{"formula": "Tl2PbSiO4", "sg": "Pmn21, orthorhombic", "xc": "r2SCAN+rVV10 shifted to the HSE06 gap", "refractive index n_a at 589 nm": 2.42, "refractive index for 589 nm light polarised parallel to the b-axis": 2.34, "c-axis refractive index at 589 nm": 2.38}
{"formula": "RbGe2Br5", "sg": "Cmcm, orthorhombic", "xc": "r2SCAN+rVV10 shifted to the HSE06 gap", "refractive index n_a at 589 nm": 3.79, "refractive index for 589 nm light polarised parallel to the b-axis": 2.24, "c-axis refractive index at 589 nm": 2.55}
{"formula": "In2ClF", "sg": "P21/m, monoclinic", "xc": "r2SCAN+rVV10 shifted to the HSE06 gap", "index of refraction at 27° to the a-axis for a wavelength of 589 nm": 2.76, "RI at 589 nm (23° from the c axis)": 3.31, "refractive index for 589 nm light polarised parallel to the b-axis": 4.00}
{"formula": "Fr2OsBrClF4", "sg": "Fmm2, orthorhombic", "xc": "r2SCAN shifted to the HSE06 gap", "refractive index n_a at 589 nm": 1.70, "refractive index for 589 nm light polarised parallel to the b-axis": 1.68, "c-axis refractive index at 589 nm": 1.86}